Calculated properties

[PBE] (100)-oriented ordered InP0.8As0.2 surface (#44), 6.4 Å thick film: mean distance to the nearest neighbour = 2.571 Å, distance between the film's outermost nuclei = 4.885 Å, shortest distance between two atoms = 2.541 Å
[PBEsol] hexagonal Na3Sb (P63/mmc), (10-11) surface, 8.3 Å film: mean distance to the nearest neighbour = 3.126 Å, distance between the film's outermost nuclei = 8.696 Å, shortest distance between two atoms = 3.046 Å
[PBEsol] HfTi2N2O (I4mm), (110) surface, 6.5 Å film: mean distance to the nearest neighbour = 2.068 Å, distance between the film's outermost nuclei = 4.583 Å, shortest distance between two atoms = 1.960 Å
[PBE] PtNiGe2 (Pmn21), (010) surface, 11.2 Å film: mean distance to the nearest neighbour = 2.448 Å, distance between the film's outermost nuclei = 10.33 Å, shortest distance between two atoms = 2.437 Å
[LDA] (11-20)-oriented Ga3P2Sb surface (#156), 6.0 Å thick film: mean distance to the nearest neighbour = 2.374 Å, distance between the film's outermost nuclei = 4.914 Å, shortest distance between two atoms = 2.302 Å
[r2SCAN+rVV10] GST124 (#160), nanosheet, thickness of 2 layers: mean distance to the nearest neighbour = 2.966 Å, height between the outermost atoms = 25.21 Å, mean spacing of the layers = 14.16 Å
[PBEsol] (010)-oriented alpha-vanadium(V) oxide surface (#59), 11.6 Å thick film: mean distance to the nearest neighbour = 1.692 Å, distance between the film's outermost nuclei = 10.12 Å, shortest distance between two atoms = 1.583 Å
[PBE] Ti2CN (P-3m1), (11-20) surface, 9.0 Å film: mean distance to the nearest neighbour = 2.054 Å, distance between the film's outermost nuclei = 7.380 Å, shortest distance between two atoms = 1.938 Å